Q: What does r²SCAN give for ordered YScHf0.5Zr0.5O5 [Cm, monoclinic]?
A: The mean bond length at the Y site for 6-fold coordination is 2.257 angstrom and the mean bond length at the Sc site for 6-fold coordination is 2.154 angstrom.

Q: What does WC give for Te2Se [P1] (remark: doubtful: it includes the strain energy of another functional's geometry)?
A: The enthalpy of mixing ΔH_mix with respect to pure P3121 tellurium and P3121 selenium is -38.97 meV/atom.

Task: estimate the GGA-PBE result for the ordered AlAs0.75Sb0.25 (11-20) surface [R3m, rhombohedral] (6.2 Å thin film).
Answer: ionization energy 5.13 eV

Q: What does GGA-PBE give for ordered Hf0.5Zr0.5O2 [Pc, monoclinic]?
A: The enthalpy of formation is -3.51 eV atom⁻¹.